DFT results

r²SCAN+rVV10 run on one F atom on free-standing graphene with a divacancy whose 4 rim atoms each carry one H, position: landing site finished: d_⊥ from the sheet midplane = 1.92 Å, partial charge on F (Bader) = -0.62 e, site-projected magnetic moment of F inside its PAW sphere = 0.03 μ_B, nearest-neighbor distance from guest F to sheet C = 1.46 Å, max. atomic displacement (sheet) = 0.43 Å, magnetic moment from the integrated net spin density = 1 μ_B